Q: What does r²SCAN give for Ru2O5 [C2/c]?
A: The density is 6.33 g/cm³, the energy above competing phases is -4 meV/atom, the cohesive energy is 4.86 eV/atom and the states at Fermi level is 0.05 per eV per atom.

Task: estimate the r2SCAN+rVV10 result for ordered GeTe0.875S0.125 [R3m].
Answer: density 5.89 g/cm³, energy above competing phases 48 meV/atom and cohesive energy 3.37 eV/atom

Q: What does r²SCAN give for Co3Fe2Ge [P-3m1]?
A: The density is 8.61 g/cm³, the energy above competing phases is 5 meV/atom, the cohesive energy is 4.77 eV/atom and the states at Fermi level is 0.17 per eV per atom.

Task: estimate the r²SCAN result for TiCu6O8 [I422].
Answer: density 5.01 g/cm³, energy above competing phases 102 meV/atom and cohesive energy 4.56 eV/atom

Task: estimate the r²SCAN result for GaZnPS [R3m].
Answer: density 4.12 g/cm³, energy above competing phases 25 meV/atom and cohesive energy 3.39 eV/atom

Task: estimate the r2SCAN+rVV10 result for C12N2F10 [C2/c].
Answer: density 2.26 g/cm³, energy above competing phases 383 meV/atom and cohesive energy 5.31 eV/atom

Task: estimate the r²SCAN result for Sn2Zr5C3 [R-3m].
Answer: density 7.09 g/cm³, energy above competing phases -2 meV/atom, cohesive energy 6.71 eV/atom and states at Fermi level 0.27 per eV per atom

Task: estimate the r²SCAN result for SnPdZr [Pnma].
Answer: density 8.84 g/cm³, energy above competing phases 139 meV/atom, cohesive energy 5.07 eV/atom and states at Fermi level 0.12 per eV per atom
When SnPdZr (AgAsMg type, F-43m) is measured, the density is 8.32 g/cm³ (powder, X-ray density).